{"compound": "β-GaSe", "space_group": "No. 194", "method": "r2SCAN+D4", "remark": "doubtful", "CBM effective mass [m₀]": 0.13, "experimental value": "electron mass = 0.5 m_e (hexagonal, in the basal plane)"}
{"compound": "LiAlO2(001) surface", "space_group": "No. 92", "system": "6.3 Å slab", "method": "HSE06", "valence band maximum below the vacuum level [eV]": 7.5}
{"compound": "Sn2PtS3Se3", "space_group": "No. 8", "system": "isolated sheet, 2-layer-thick film", "method": "r2SCAN+rVV10", "theoretical direct gap Eg,dir [eV]": 1.404}
{"compound": "HfTiSe4", "space_group": "No. 7", "system": "Sb_Se (site 3 of 4), 1 of 16 replaced", "method": "PET-MAD-S 1.6 (machine-learned potential)", "substitution energy E_sub [eV]": 2.0}